DFT results

According to SevenNet-l3i5 (machine-learned potential), V11Cr (Cmmm) has a shear modulus (VRH average) of 49.70 GPa, a Hill-averaged Young's modulus of 136.8 GPa, a νH of 0.376, a polycrystalline longitudinal sound velocity of 6.258 km s⁻¹, a polycrystalline shear wave velocity of 2.786 km s⁻¹ and a θD^el of 395.7 K.

At the MACE-MPA-0 (machine-learned potential) level, Nb3V5Pd (Imm2) shows a shear modulus (VRH average) of 38.59 GPa, a Hill-averaged Young's modulus of 107.9 GPa, a highest Gamma-point phonon wavenumber of the calculated cell of 225.3 cm⁻¹, an enthalpy of mixing ΔH_mix from the I4/mmm end members Nb8Pd and V8Pd of 33.14 meV atom⁻¹, a νH of 0.398 and a polycrystalline longitudinal sound velocity of 5.419 km s⁻¹.

According to MACE-MPA-0 (machine-learned potential), GaAl4As2Sb3 (Cm) has a shear modulus (VRH average) of 27.43 GPa, a Hill-averaged Young's modulus of 71.16 GPa, a νH of 0.297, a hardness (Vickers, empirical estimate) of 4.143 GPa, a polycrystalline longitudinal sound velocity of 4.725 km s⁻¹ and a polycrystalline shear wave velocity of 2.539 km s⁻¹.

At the SevenNet-0 (machine-learned potential) level, SrAg5In (I-4m2) shows a shear modulus (VRH average) of 16.23 GPa, a Hill-averaged Young's modulus of 44.72 GPa, a C11 of 78.28 GPa, a C12 of 52.85 GPa, a C13 of 44.39 GPa and a C33 of 110.5 GPa.

According to GGA-PBEsol, Rb2CaZn2S4 (C2/m) has a shear modulus (VRH average) of 19.86 GPa, a Hill-averaged Young's modulus of 49.50 GPa, a νH of 0.246, a polycrystalline longitudinal sound velocity of 4.062 km s⁻¹ and a polycrystalline shear wave velocity of 2.357 km s⁻¹.

According to EAM (force field), CoPt3Cu8Al2 (Pm) has a shear modulus (VRH average) of 34.84 GPa, a Hill-averaged Young's modulus of 95.96 GPa, a highest Gamma-point phonon wavenumber of the calculated cell of 361.4 cm⁻¹, an enthalpy of mixing ΔH_mix from the R3m end members Pt2Cu4Al and Co2Cu4Al of -11.37 meV atom⁻¹, a νH of 0.377 and a polycrystalline longitudinal sound velocity of 4.027 km s⁻¹.

At the PET-OMat-S (machine-learned potential) level, Y3LuCu4C4 (I-42m) shows a shear modulus (VRH average) of 57.39 GPa, a Hill-averaged Young's modulus of 148.4 GPa, a highest Gamma-point phonon wavenumber of the calculated cell of 818.7 cm⁻¹, an enthalpy of mixing ΔH_mix from the P42/mmc end members YCuC and LuCuC of 0.835 meV atom⁻¹, a νH of 0.293 and a polycrystalline longitudinal sound velocity of 5.465 km s⁻¹.

According to PET-OMat-S (machine-learned potential), Hf3ZrNi4Au2 (Amm2) has a shear modulus (VRH average) of 60.77 GPa, a Hill-averaged Young's modulus of 161.8 GPa, a highest Gamma-point phonon wavenumber of the calculated cell of 256.7 cm⁻¹, an enthalpy of mixing ΔH_mix from the P4/mbm end members Hf2Ni2Au and Zr2Ni2Au of 1.225 meV atom⁻¹, a νH of 0.331 and a polycrystalline longitudinal sound velocity of 4.326 km s⁻¹.